Simulation summary

P in fcc Cu at the Σ = 11 symmetric tilt boundary, GB plane (332), rotation axis [1-10] (most stable site, one solute atom per 1.20 nm²) was studied in r2SCAN meta-GGA, where its shortest P-Cu distance from the solute equals 2.30 Å, its Bader charge of the P solute equals -0.58 e and its Voronoi volume of the P solute equals 10.9 Å³.